Calculated properties

compound  system  functional  remark  result
SiH3(NiPr2) on unpassivated, bare Al(111)  associative (non-dissociative) adsorption at 0.91 nm⁻²  r²SCAN+rVV10 in VASP  this method missed its lab check  E_ads (negative for stable adsorption) -0.55 eV
Rh(Me-amd)(CO)2 adsorbed on Rh(111) precovered with 6.4 CH3 per nm²  1.57 nm² cell, Me-amd: N,N'-dimethylacetamidinate  optB88-vdW//rev-vdW-DF2  the same calculation in rev-vdW-DF2 missed its lab check on clean surfaces  adsorption energy (negative values indicate binding) -2.66 eV
otherwise clean Ag(111) slab with adsorbed Hf(N(CH3)2)4  associative (non-dissociative) adsorption at 0.87 nm⁻²  r²SCAN+rVV10  this method missed its lab check  E_ads (negative for stable adsorption) -1.60 eV
I adatom on Ru(0001) precovered with 4.9 I atoms per nm²  periodic surface cell of 1.02 square nanometres  optB88-vdW//rev-vdW-DF2  the same calculation in rev-vdW-DF2 missed its lab check on clean surfaces  adsorption energy (negative values indicate binding) -2.63 eV; ΔΔE_ads vs. clean surface (positive = weaker binding) 0.98 eV
SiCl3CH3 on Co/Si-terminated CoSi2(110)  -  rev-vdW-DF2  this method missed its lab check  adsorption energy (negative values indicate binding) -0.48 eV; reaction energy of formation from gaseous CH4, SiH4, HCl and H2 -2.86 eV
adsorbed CF2O on Ir(100)  -  r²SCAN+rVV10//rev-vdW-DF2  the same calculation in rev-vdW-DF2 missed its lab check  adsorption energy (negative values indicate binding) -0.89 eV; reaction energy of formation from gaseous H2O, CH4, HF and H2 2.11 eV
Ru(C6H6)(chd) adsorbed on Al-terminated RuAl(100) precovered with 14.9 Al per nm²  1.61 nm² cell, chd: 1,3-cyclohexadiene  rev-vdW-DF2  this method missed its lab check on clean surfaces; the layer is metastable  adsorption energy (negative values indicate binding) -0.83 eV; ΔΔE_ads vs. clean surface (positive = weaker binding) -0.19 eV
SiH4 adsorbed on the Ni/Si-terminated (111) surface of NiSi precovered with 1.3 iPr-amd per nm²  1.54 nm² cell, iPr-amd: N,N'-diisopropylacetamidinate  r²SCAN+rVV10//rev-vdW-DF2  the same calculation in rev-vdW-DF2 missed its lab check on clean surfaces; an adsorbed state may be short-lived  adsorption energy (negative values indicate binding) -0.32 eV